Simulation summary

Crystal & Symmetry & Functional & K$_0$ [GPa] & measured \\
\hline
Li$_3$Mo$_2$NaO$_{12}$Tc$_2$ & Pn$\bar{3}$, #201 & r2SCAN+U & 157 & - \\
O$_4$SeTe & Cc, #9 & r2SCAN+rVV10 & 38 & - \\
COTeTh$_2$ & Cccm, #66 & r2SCAN+rVV10 & 81 & - \\
Al2SiTe & I-42d & r2SCAN+rVV10 & 60 & - \\
Ba4Si23 & Pm-3n & r²SCAN & 82 & bulk modulus = 67 GPa (Type I clathrate, neutron diffraction) \\
Ni$_2$Pd$_6$Te & C2/m, #12 & GGA-PBEsol & 173 & - \\
Al$_4$Co$_3$MnNi & Cmmm, #65 & r²SCAN & 160 & - \\
O$_7$Se$_2$Zn$_2$ & P1, #1 & r²SCAN & 41 & - \\